Simulation summary

Within rev-vdW-DF2, the reaction Ru(Me-amd)2(CO)2* + H* → Ru(Me-amd)(CO)2* + HMe-amd* on Ru(10-15) precovered with 11.8 H per nm² (1.69 nm² cell, HMe-amd: N,N'-dimethylacetamidine, Me-amd: N,N'-dimethylacetamidinate) (remark: the barrier may be far too high, as the path may not begin at the reactant's lowest pose; the barrier may be too low, as DFT didn't follow the whole path; DFT didn't follow the whole path) is found to have a Ru-N bond length in the transition state (breaking bond) of 2.20 angstrom, a transition-state N–H distance for the bond being formed of 1.74 angstrom, an absolute value of the transition-state imaginary frequency, frozen slab of 397 cm-1, a net Bader charge of the adsorbate at the transition state of -0.91 e and a ZPE correction to the forward barrier of -0.04 eV.